Calculated properties

## ordered Sn₀.₂₅Si₀.₇₅ (space group Imm2)
r2SCAN+rVV10 results
volume: 23.2 Å³/atom

## AgHfZn₄ intermetallic (space group P6/mmm)
DFT (PBEsol) results
bulk modulus: 112 GPa

## NdHI2 (space group P63/mmc), +2.25% shear strain between [11-20] and [0001]
rVV10 results
net magnetic moment: 0.75 μB/atom

## Zn₂Ag₄Si₂Se₃S₅ (space group P1)
DFT (PBEsol) results
volume: 21.3 Å³/atom